a freestanding (101)-oriented ZrO2 thin film 8 cation layers thick, cut from the ferroelectric orthorhombic Pca2_1 phase (4 adsorbed H2O per face in a 37 Å² cell, negative face given 1 H⁺ taken from the positive face, polar direction c) was studied in r2SCAN on r2SCAN+rVV10 geometries (remark: not checked against measurements), where its surface formation energy (mean of both faces, relative to the crystal and free H2O at 0 K) equals -0.48 J m⁻², its energy measured from the monoclinic (P21/c) bulk and a reservoir of free H2O at 0 K equals -89.9 meV per cation, its bulk energy of the parent phase with respect to monoclinic P21/c bulk equals 50.0 meV per cation and its total adsorption energy E_ads of H2O per cell, referenced to the clean film (negative = exothermic) equals -11.038 eV. a freestanding HfO2 membrane with (010) faces and 5 cation layers, derived from the antipolar orthorhombic Pbca polymorph (Miller indices referred to a 10.0 × 5.2 × 5.0 Å cell, clean surface) was studied in r2SCAN on r2SCAN+rVV10 geometries (remark: not checked against measurements), where its surface formation energy (mean of both faces) equals 1.96 J m⁻², its energy with respect to the bulk monoclinic (P21/c) phase equals 658.2 meV per cation, its bulk energy of the parent phase with respect to monoclinic P21/c bulk equals 44.1 meV per cation and its absolute vacuum-level difference between the two surfaces equals 0.00 eV.